First-principles data

Crystal, Symmetry, Case, Functional, Remark, Work function [eV]
TiRuIrAl, -, "(110) film, about 11 Å thick", HSE06, doubtful, 4.5
FeCoPd4(101), #123, thickness t = 10.5 Å, r2SCAN, -, 4.5